Calculated properties

* rhombohedral Sc4C2PI [R-3m]: a learned potential, on slabs that it relaxed and DFT didn't area fraction of the dominant facet family in the Wulff shape (MLIP-relaxed slabs, no DFT relaxation) 56 %, equilibrium morphology elongation (slabs optimised with an ML potential, not with DFT) 1, ECS sphericity from MLFF-relaxed slabs without DFT relaxation 0.69